Simulation summary

When iron chromium selenide (FeCr2Se4) (space group Fd-3m) (in the FeCr2S4 lattice) is calculated with PBEsol, the magnetic moment per atom is 0.34 Bohr magnetons per atom.
We ran LDA on Pb2SnTiO6 (space group P21/c) (-1.5% biaxial strain in the (001) plane) (remark: doubtful) and found that its average electron effective mass is 0.66 m0.
When Al3BAs4 (space group R3m) is calculated with LDA, the volume per atom is 20.2 Å³/atom.
We ran AM05 on bismuth ruthenium oxide (BiRuO3) (space group R3m) and found that its magnetic moment per atom is 0.00 Bohr magnetons per atom.
We ran PBE on Si2GeO6 (space group C2) (biaxially strained by +3% in the (001) plane) and found that its average electron effective mass is 0.55 m0.
We ran PBE on chromium fluoride (CrF2) (space group P21/c) (uniaxially strained by +0.75% along [100]) and found that its magnetic moment per atom is 1.33 Bohr magnetons per atom.
When InAlNSb (space group Pm) is calculated with PBE+D3(BJ), the ΔEf is -0.13 eV per atom.
We ran LDA on HgZnSTe (space group R3m) and found that its bulk modulus K is 73 GPa.
When TiO2(B) (space group C2/m) (+0.8% biaxial strain in the (001) plane) is calculated with PET-OMat-S (machine-learned potential), the strain energy is 1.605 meV per atom and the average in-plane normal stress (+ tensile, − compressive) is 2.600 GPa.
We ran PBE on HfZrV2Si4 (space group Pmm2) and found that its calculated electronic band gap is 0.00 eV.
When a freestanding sheet of GeBi2Te4 (+1% equibiaxial in-plane strain) is calculated with PBEsol (remark: doubtful), the electron affinity is 4.39 eV.
When In3GaBN5 (space group R3m) is calculated with PET-OMat-S (machine-learned potential), the lowest q = 0 optical phonon frequency ν_opt (minus sign if imaginary) is -221.4 cm-1.